Compound; System; Functional; Remark; Result
V_N + H near the Al2O3/GaN(0001) interface; d = 6.2 Å into GaN, interface 2: N-polar GaN(000-1)/Al2O3; DFT-r2SCAN; "one site in one model; the passivant doesn't stay bonded at the defect; the same calculation in HSE06 missed its lab check"; thermodynamic charge transition level ε(+2/0) referenced to the GaN valence band maximum 1.59 eV
interface-adjacent H interstitial in the SiO2/GaN(1-100) heterostructure; depth of 2.1 Å in amorphous SiO2 from interface 1, 1 O neighbor(s) in charge state +1, 1 Ga neighbor(s) in charge state -1; TASK; "one site in one model; a metastable level in HSE06; the H stays a proton, with its electrons on the stack's own atoms; its depth differs with its charge; the same calculation in HSE06 missed its lab check"; thermodynamic charge transition level ε(0/-1) referenced to the GaN valence band maximum 2.78 eV
N dangling bond (backed by two Si) with added F near the interface of Si3N4 on the polar faces of GaN; Si3N4/GaN interface #2 (N-polar, (000-1)), 1.8 Å on the amorphous Si3N4 side; DFT-r2SCAN; "one site in one model; a lower structure may be missing; the passivant doesn't stay bonded at the defect; the defect moves or rebonds away from this site; the same calculation in HSE06 missed its lab check"; thermodynamic charge transition level ε(-1/-2) referenced to the GaN valence band maximum 1.30 eV